| crystal | space group | theory | remark | total magnetic moment per atom [Bohr magnetons per atom] |
|---|---|---|---|---|
| PaNiAsN | P4/nmm, No. 129 | DFT (r2SCAN) | the magnetic order is undecided | 0.00 |
| Sr2FeAuO6 | C2/m, No. 12 | r2SCAN+U | - | 0.00 |
| EuMgPb | Pnma, No. 62 | DFT (r2SCAN) | - | 2.34 |
| Mg2NbNi3As3 | P3m1, No. 156 | DFT (r2SCAN) | - | 0.00 |
| Rb2Al2H3 | C2/m | DFT (r2SCAN) | - | 0.00 |
| β-tellurium(I) iodide | - | r2SCAN+rVV10 | - | 0.00 |
| K2HgO2 | I4/mmm | hybrid DFT (HSE06) | - | 0.00 |
| double perovskite Ba2YbRuO6 | - | DFT (r2SCAN) | - | 0.00 |
| tetragonal lanthanum orthovanadate | I41/amd, No. 141 | DFT-PBE | - | 0.00 |
| Li3MgCd2P3 | I-4m2, No. 119 | DFT (r2SCAN) | - | 0.00 |
| SnReF8 | Cmmm, No. 65 | DFT (r2SCAN) | - | 0.00 |
| Fe(TeO3)F | P21/c, No. 14 | r2SCAN+rVV10 | - | 0.00 |
| Pd3AuCd4 | P4/mmm, No. 123 | DFT (r2SCAN) | - | 0.00 |
| Cs3P2Br9 | R3m | r2SCAN+rVV10 | - | 0.00 |
| SrNi5Sn3 | Cmcm, No. 63 | DFT (r2SCAN) | - | 0.00 |
| SmBi3 | Pm-3m | r2SCAN+rVV10 | 4f moments left out | 0.00 |
| Rb2Na2HgBi2 | R-3m, No. 166 | DFT-PBE | - | 0.00 |
| SmIr2B | P6222 | DFT-PBE | 4f moments left out | 0.00 |
| Hg3MnSe4 | P-43m, No. 215 | DFT (r2SCAN) | - | 0.00 |
| chalcopyrite copper gallium selenide | - | DFT-PBE | - | 0.00 |
| Gd9O3N7 | Cm, No. 8 | DFT-PBE | - | 1.84 |
| Ru2BeSi | Fm-3m, No. 225 | DFT (r2SCAN) | - | 0.00 |
| Li2FeCrO4 | I-4m2, No. 119 | r2SCAN+U | - | 0.00 |
| Ni4AlSi | Pmn21, No. 31 | DFT (r2SCAN) | - | 0.00 |
| Sillén X1 phase BaBiO2Br | - | HSEsol | - | 0.00 |
| LiFeSi2O6 | Cc, No. 9 | r2SCAN+U | - | 0.00 |
| CsRbPtAs2 | I4/m, No. 87 | DFT (r2SCAN) | - | 0.00 |
| Mn2Zn2N | I4/mmm, No. 139 | DFT-PBE | - | 0.00 |
| YbCuP | I41md, No. 109 | DFT (r2SCAN) | - | 0.08 |
| CuMnGaS3 | Cm, No. 8 | DFT (r2SCAN) | - | 0.00 |
| HfSeS | P21/m, No. 11 | r2SCAN+rVV10 | - | 0.00 |
| Li2S | Pnma | hybrid DFT (HSE06) | - | 0.00 |